First-principles data

optB86b-vdW predicts that AcLaS2Se2Tl2 (P2/m, no. 10) (remark: doubtful: it includes the strain energy of another functional's geometry) has a mixing energy relative to AcLaTl2Se4 and AcLaTl2S4 in the P2/m structure of 4.342 meV/atom.